Q: What does DFT-r2SCAN give for a (10-17) slab of CsLaSe$_{2}$ (R-3m)?
A: The γ$_{surf}$ is 0.3 J/m^2.

Task: estimate the DFT-HSE06 result for Zn$_{3}$InAlO$_{6}$ (R3m).
Answer: computed minimum direct band gap 3.10 eV

Task: estimate the DFT-r2SCAN result for DyMoO$_{4}$Br (P-1).
Answer: volume 18 Å3/atom

Q: What does r2SCAN+rVV10 give for a (10-1) slab of Pt$_{7}$Cu$_{5}$ (C2/m)?
A: The electron work function is 5.5 eV.

Q: What does DFT-r2SCAN give for a (101) slab of GdV$_{2}$O$_{4}$ (Pnma)?
A: The γ$_{surf}$ is 1.4 J/m^2.

Task: estimate the DFT-r2SCAN result for the (210) surface of Nb3Ga2 (P4/mbm).
Answer: γ$_{surf}$ 2.5 J/m^2

Q: What does AMSET without the carriers' screening of phonons (r2SCAN's bands fitted to HSE06's, with spin-orbit coupling) give for chalcopyrite magnesium germanium arsenide?
A: The hole mobility at 600 K (AMSET) is 84 cm2/V·s, the AMSET-calculated p-type power factor maximized over carrier concentration at 600 K is 24.0 μW/(cm K²), the Seebeck coefficient calculated with AMSET at 600 K and a hole concentration of 10¹⁹ cm⁻³ is 337 μV K⁻¹, the figure of merit zT at 600 K and optimal hole doping, using an assumed value of κ$_{l}$ is 0.70, the AMSET hole mobility along the second-best axis at 600 K is 72 cm2/V·s and the inverse hole lifetime due to polar phonons in the impurity-free crystal at 600 K is 39.2 per ps.

Q: What does DFT-HSE06 give for Ba$_{6}$CeO$_{8}$ (Fm-3m)?
A: The κ$_{L}$ along the highest-κ$_{L}$ direction (BTE, HSE06, 300 K) is 1.60 W m-1 K-1.

Q: What does DFT-HSE06 give for Y$_{5}$Si$_{3}$N$_{9}$ (Cmce)?
A: The computed minimum direct band gap is 3.06 eV, the computed band gap in the presence of spin-orbit coupling is 3.03 eV, the ρ is 5.10 g/cc and the ΔE vs. competing phases is 80 meV atom⁻¹.

Q: What does DFT-r2SCAN give for a (001) slab of Zr$_{3}$Os (I-42m)?
A: The γ$_{surf}$ is 1.7 J/m^2.

Task: estimate the r2SCAN+U result for ZnFeSn2O6 (P1) (remark: the magnetic order is undecided).
Answer: total magnetic moment per atom 0.0 Bohr magnetons per atom

Task: estimate the DFT-HSE06 result for Cu2BeSiTe4 (I-4).
Answer: computed minimum direct band gap 1.71 eV and computed band gap in the presence of spin-orbit coupling 1.16 eV

Q: What does DFT-r2SCAN give for BaAg$_{2}$Au$_{3}$ (P6/mmm)?
A: The volume is 22 Å3/atom.

Q: What does DFT-r2SCAN give for Li3Al2 (R-3m)?
A: The ρ is 1.54 g/cc, the ΔE vs. competing phases is -8 meV atom⁻¹, the cohesion energy is 2.58 eV per atom and the density of states at the Fermi level is 0.18 per eV per atom.

Q: What does full matrix elements in PBEsol, on HSE06's bands give for YAgTe2 (P-421m)?
A: The electron mobility μ$_{e}$ (full matrix elements) is 77 cm2/V·s and the μ$_{h}$ from full matrix elements is 110 cm2/V·s.

Task: estimate the DFT-r2SCAN result for SrRh$_{12}$B$_{6}$ (R-3m).
Answer: total magnetic moment per atom 0.0 Bohr magnetons per atom

Q: What does DFT-r2SCAN give for TlHfTe$_{2}$ (P-3m1)?
A: The ρ is 8.62 g/cc, the ΔE vs. competing phases is 9 meV atom⁻¹, the cohesion energy is 4.00 eV per atom and the density of states at the Fermi level is 0.41 per eV per atom.

Q: What does Meep, on r2SCAN+rVV10 give for HfZr$_{2}$O (C2/c)?
A: The dense-line contrast of the mask is 94.0 % and the reticle-induced offset in best focus between two pitches is 8.2 nm.

Q: What does DFT-r2SCAN give for LaCu$_{9}$Ga$_{2}$ (I4$_{1}$/amd)?
A: The ħω_p (r²SCAN) is 4.30 eV, the r2SCAN square-wire resistivity ρ (w = 8 nm, T = 300 K) is 41.7 micro-ohm cm, the ρ$_{ph}$(77 K) from Ziman's formula with r2SCAN is 5.72 micro-ohm cm, the τ$_{Drude}$ (300 K, r2SCAN) is 8.6 fs, the phonon-limited (1/ρ)(dρ/dT) at T = 300 K from r2SCAN is 0.351 % per K and the ρ$_{max}$/ρ$_{min}$ over crystal directions in r2SCAN is 1.20.

Q: What does DFT-r2SCAN give for Ca$_{2}$PtZn (Amm2)?
A: The ρ is 5.81 g/cc, the ΔE vs. competing phases is 13 meV atom⁻¹, the cohesion energy is 3.53 eV per atom and the density of states at the Fermi level is 0.51 per eV per atom.

Task: estimate the r2SCAN+rVV10 result for ordered Mg$_{0.25}$Zn$_{0.75}$S (P-43m).
Answer: κ$_{L}$ along the highest-κ direction at 300 K (r2SCAN, BTE) 20.81 W m-1 K-1

Q: What does r2SCAN, with independent particles give for TiV$_{6}$Cr (Pm-3)?
A: The extinction coefficient k of the film at 193 nm is 2.31 and the thin-film refractive index (n) at λ = 193 nm is 0.89.

Q: What does DFT-r2SCAN give for NdThCo$_{4}$ (R3m)?
A: The compression modulus is 97 GPa.

Q: What does r2SCAN+rVV10 give for a (10-10) slab of hexagonal Sm(OH)$_{3}$?
A: The γ$_{surf}$ is 0.6 J/m^2.

Task: estimate the DFT-HSE06 result for CuZn$_{2}$AlSe$_{4}$ (I-42m).
Answer: computed band gap 2.3 eV

Q: What does DFT-r2SCAN give for Ti$_{2}$VPd (P4/mmm)?
A: The signed spin polarisation of the current (majority +, minority −) is 0.00 %, the min. plasma freq. over all directions is 2.35 eV, the highest Drude plasma frequency along any direction is 3.18 eV, the ρλ is 15.7 10⁻¹⁶ Ω m², the resistivity × electron MFP, best axis is 14.0 10⁻¹⁶ Ω m² and the ρ × λ (worst-case axis) is 20.6 10⁻¹⁶ Ω m².

Q: What does DFT-r2SCAN give for Cu$_{2}$AsS$_{3}$ (Cmc2$_{1}$)?
A: The compression modulus is 61 GPa.

Q: What does r2SCAN+rVV10 give for MgInAlS$_{4}$ (P3m1) (temperature: 300)?
A: The c-axis lattice thermal conductivity at 300 K from the Boltzmann transport equation with r2SCAN is 1.41 W m-1 K-1.

Task: estimate the DFT-r2SCAN result for Ti$_{4}$CNS$_{2}$ (P-3m1).
Answer: formation enthalpy -1.6 eV per atom

Q: What does r2SCAN+U give for a (100) slab of BiMnInO$_{5}$ (Pbam)?
A: The γ$_{surf}$ is 1.0 J/m^2.

Task: estimate the r2SCAN+U result for γ-C2S.
Answer: electronic part of the relative permittivity (ε$_{el}$) 2.82, lowest optical phonon frequency 77 cm-1, frequency of the highest optical mode at the Γ point (LO–TO splitting included) 1013 cm-1 and Pekar factor 1/ε$_{∞}$ − 1/ε_0 0.223

Q: What does DFT-HSE06 give for RbSbBrF$_{3}$ (P-1)?
A: The computed minimum direct band gap is 4.92 eV.